Computed values

At the HSE06 level, the Mg_Si-P_Si associate in beta-silicon nitride (#176) (charge 0, spin 1/2, about C1 symmetry, nucleus: N with 2 Si at 1.74 Å and 1 Mg at 2.00 Å, with the most spin) shows a principal ¹⁴N hyperfine value (smallest in size) of -11.9 MHz, a principal ¹⁴N hyperfine value (middle in size) of -12.1 MHz, a principal ¹⁴N hyperfine value (largest in size) of 95.9 MHz and a core-polarization part of the isotropic ¹⁴N hyperfine coupling of -35.4 MHz.
According to HSE06, the Mg_Al-V_Al associate in aluminum nitride (charge -1, spin 3/2, about Cs symmetry, nucleus: N with 3 Al at 1.84 Å, 3.23 Å from the atom with the most spin) has a principal ¹⁴N hyperfine value (smallest in size) of 3.88 MHz, a principal ¹⁴N hyperfine value (middle in size) of 3.98 MHz, a principal ¹⁴N hyperfine value (largest in size) of 20.3 MHz and a core-polarization part of the isotropic ¹⁴N hyperfine coupling of -5.69 MHz.
According to HSE06, the Si_B-V_B associate in cubic boron nitride (charge -1, spin 1/2, about Cs symmetry, nucleus: N with 4 B at 1.56 to 1.59 Å, 2.43 Å from the atom with the most spin) has a principal ¹⁴N hyperfine value (smallest in size) of 6.06 MHz, a principal ¹⁴N hyperfine value (middle in size) of 6.14 MHz, a principal ¹⁴N hyperfine value (largest in size) of 14.2 MHz and a core-polarization part of the isotropic ¹⁴N hyperfine coupling of -2.44 MHz.
According to HSE06, a Ru_Ga center in gallium nitride (charge +2, spin 1/2, about Cs symmetry, nucleus: N with 1 Ru at 1.88 Å and 3 Ga at 2.02 to 2.07 Å, 1.88 Å from the atom with the most spin) has a principal ¹⁴N hyperfine value (smallest in size) of -3.09 MHz, a principal ¹⁴N hyperfine value (middle in size) of -4.38 MHz, a principal ¹⁴N hyperfine value (largest in size) of 8.82 MHz and a core-polarization part of the isotropic ¹⁴N hyperfine coupling of -2.94 MHz.
At the HSE06 level, the N_O-V_Mg associate in magnesium oxide (charge +1, spin 1, about Cs symmetry, nucleus: N with 1 O at 1.30 Å and 1 Mg at 2.17 Å, part of the defect and with the most spin) shows a principal ¹⁴N hyperfine value (smallest in size) of -2.64 MHz, a principal ¹⁴N hyperfine value (middle in size) of 56.7 MHz, a principal ¹⁴N hyperfine value (largest in size) of 60.6 MHz and a core-polarization part of the isotropic ¹⁴N hyperfine coupling of -39.0 MHz.
According to HSE06, the N_As-Se_As associate in gallium arsenide (charge 0, spin 1/2, about Cs symmetry, nucleus: N with 4 Ga at 2.04 to 2.07 Å, part of the defect, 2.04 Å from the atom with the most spin) (remark: this charge is never the stable one; the cell is far too small for this state) has a principal ¹⁴N hyperfine value (smallest in size) of 154 MHz, a principal ¹⁴N hyperfine value (middle in size) of 154 MHz, a principal ¹⁴N hyperfine value (largest in size) of 155 MHz and a core-polarization part of the isotropic ¹⁴N hyperfine coupling of 3.93 MHz.
According to HSE06, the N_O-N_O associate in rutile tin dioxide (charge 0, spin 1, about C2h symmetry, nucleus: N with 3 Sn at 2.10 to 2.11 Å, part of the defect and with the most spin, mean of 2 alike) has a principal ¹⁴N hyperfine value (smallest in size) of -5.24 MHz, a principal ¹⁴N hyperfine value (middle in size) of -5.45 MHz, a principal ¹⁴N hyperfine value (largest in size) of 56.9 MHz and a core-polarization part of the isotropic ¹⁴N hyperfine coupling of -21.4 MHz.
According to HSE06, the F_O-N_O associate in cubic yttria (#206) (charge +1, spin 1/2, about C1 symmetry, nucleus: N with 4 Y at 2.31 to 2.48 Å, part of the defect and with the most spin) has a principal ¹⁴N hyperfine value (smallest in size) of -22.4 MHz, a principal ¹⁴N hyperfine value (middle in size) of -22.9 MHz, a principal ¹⁴N hyperfine value (largest in size) of 84.9 MHz and a core-polarization part of the isotropic ¹⁴N hyperfine coupling of -36.6 MHz.